DFT results

r2SCAN+U gives NiAsO3 [P-31m, #162] a modulus of rigidity (G) of 50 GPa and a modulus of elasticity of 130 GPa. r²SCAN gives Ti4MnSb2 [I4/mcm, #140] a compression modulus of 84 GPa. r²SCAN gives Ti3CO [C2/c, #15] a surface energy of the most stable facet and termination of 1.83 J m⁻² and a WF of the most easily formed facet in its most stable termination of 2.97 eV. r2SCAN+rVV10 gives the (112) surface of KAgSn3 [I4mm, #107] a surface energy σ of 0.53 J m⁻².